DFT results

crystal; symmetry; system; method; result
CaYSeS; R3m, rhombohedral; -; HISS; theoretical band gap 0.00 eV
ε-indium(II) selenide; -; B_{Se} center (site 2 of 2), 1/16 substitution; rVV10; "net spin moment of the cell 1 μB; largest spin moment on one atom 0.107 μB"